Calculated properties

LaAl4AgS8 (R3m) by PBEsol => hole mass (harmonic mean over directions) 0.833 m_e, shear modulus (Hill average) 35.88 GPa, Young's modulus (Hill average) 92.44 GPa, elastic constant C11 135.9 GPa, elastic constant C12 45.33 GPa
Zr2S3Se (Pm) by r²SCAN+rVV10 => hole mass (harmonic mean over directions) 0.742 m_e